Computed values

Within r2SCAN, Ti substituting for Ni at the Σ5 (210)[001] symmetric tilt grain boundary in NiAl with the CsCl structure (one solute atom per 0.73 nm²) (remark: not checked against measurements) is found to have a segregation energy at the most stable site, relative to a substitutional site in bulk NiAl (negative = favorable segregation) of -1.09 eV.
Within r2SCAN, ruthenium on Ni sites in the NiAl(110) / Ta-terminated WC-type TaN(0001) coincidence interface (substituting on the most open Ni site, one solute atom per 1.51 nm², matched at 13:20 surface cells, rotated by 16.1°, TaN strained by 1.5% and -0.6%) (remark: not checked against measurements; an idealized interface, with no sites tried inside the TaN) is found to have an E_seg vs. substitutional solute in bulk NiAl (E_seg < 0: segregation favored) of -0.18 eV.
the NiAl(110)/O-terminated α-quartz SiO2(0001) coincidence interface with W substituted on Ni sites (substituting for Ni 1.7 Å from the interface plane, one solute atom per 1.74 nm², matched at 15:8 surface cells, rotated by 30°, SiO2 strained by 2.9% and 0.8%) was studied in r2SCAN (remark: not checked against measurements; an idealized interface, with no sites tried inside the SiO2; the partner has distorted), where its E_seg vs. substitutional solute in bulk NiAl (E_seg < 0: segregation favored) equals -0.71 eV.